First-principles data

crystal	symmetry	theory	shear modulus [GPa]	Young's modulus [GPa]
Ag15GaS16Se8Sn7Tc	P1, No. 1	r²SCAN+rVV10	11	31
Cr2F13K3V2	I4/mmm, No. 139	r²SCAN	42	106
Tb4Te15Y6	C2/m, No. 12	r²SCAN+D4	16	40
K2Na4O6	Pbca, No. 61	r²SCAN+rVV10	25	64